Calculated properties

gas-phase reaction Ti(OMe)4(NMe3) → Ti(OMe)4 + NMe3 by CCSD(T)//PBE0-D3(BJ) (remark: not checked against measurements) -> BDE at 298 K 75.2 kJ mol⁻¹